DFT results

| formula | case | theory | remark | quadrupole coupling C_Q of ⁷¹Ga [MHz] |
|---|---|---|---|---|
| non-crystalline InGaZnO₄ | Ga atom (bonded to 5 O; 3.78 Å from the defect) at an O vacancy holding two H (charge +2; as one H on metal and a hydroxyl; the missing O was bonded to 2 In and 1 Ga; nearest metals Ga at 1.8 Å, In at 2.1 Å, In at 3.0 Å, Ga at 3.7 Å and Ga at 3.7 Å) | LAK on r2SCAN geometries | such values missed their lab check; a learned potential made the glass | 16.4 |